Simulation summary

tetragonal MoGa$_{2}$Al [#139] by WC -> near-Fermi-level density of states (DOS, window half-width ≈ 0.2 eV) 0.887 states/eV per atom, average electron speed at the Fermi level 2.924 10⁵ m/s
hexagonal LaAuAs [#194], on the lattice of LaPdAs by HSE06 -> near-Fermi-level density of states (DOS, window half-width ≈ 0.2 eV) 0.705 states/eV per atom
orthorhombic W$_{2}$Ru$_{5}$Al [#38] by SCAN -> near-Fermi-level density of states (DOS, window half-width ≈ 0.2 eV) 0.754 states/eV per atom
TiMo2TaSi4 [Pmm2] by HISS -> near-Fermi-level density of states (DOS, window half-width ≈ 0.2 eV) 0.283 states/eV per atom, G$_{Hill}$ 96.03 GPa, Hill-averaged Young's modulus 249.3 GPa, VRH Poisson's ratio 0.298, polycrystalline longitudinal elastic wave velocity v$_{l}$ 6.620 km s⁻¹, transverse wave speed c$_{T}$ in a polycrystalline solid 3.550 km s⁻¹
trigonal ZrWGeS$_{6}$ [#156] by r2SCAN+rVV10 -> near-Fermi-level density of states (DOS, window half-width ≈ 0.2 eV) 0.203 states/eV per atom
tetragonal Ti$_{2}$FeIr$_{2}$PdAl$_{2}$ [#115] by optB88-vdW -> near-Fermi-level density of states (DOS, window half-width ≈ 0.2 eV) 0.494 states/eV per atom, spin polarization near the Fermi level 37.96 %, highest spin moment of any atom 0.805 Bohr magnetons
GaBiS2 [P2/c] by r²SCAN -> near-Fermi-level density of states (DOS, window half-width ≈ 0.2 eV) 0.113 states/eV per atom
tetragonal Pd$_{2}$InGa [#123] by HISS -> near-Fermi-level density of states (DOS, window half-width ≈ 0.2 eV) 0.279 states/eV per atom, average electron speed at the Fermi level 10.19 10⁵ m/s, G$_{Hill}$ 43.35 GPa, Hill-averaged Young's modulus 118.2 GPa, C$_{11}$ 185.3 GPa, C$_{12}$ 126.1 GPa